Task: estimate the GFN1-xTB (tight binding) result for Mo4S7Se (P3m1) (remark: doubtful: it relaxed to a cell whose proportions differ from the given one's by over 8%).
Answer: average electron effective mass 0.81 m0

Task: estimate the GFN1-xTB (tight binding) result for ordered WS$_{1.25}$Se$_{0.75}$ (P3m1, no. 156) (-2% biaxial strain in the (0001) plane).
Answer: average electron effective mass 0.70 m0